Q: What does r2SCAN give for AgNb4C2 [Cmcm]?
A: The E_form is -0.33 eV/atom.

Q: What does r2SCAN give for the (110) surface of Ta4ZnB [P4/mcc]?
A: The E_vac − EF is 4.00 eV.